Compound, Space group, Case, Method, Density of states within about 0.2 eV of the Fermi energy [states/eV per atom]
(111) WAl surface, Fd-3m, 10.8 Å film, GGA-PBEsol, 0.523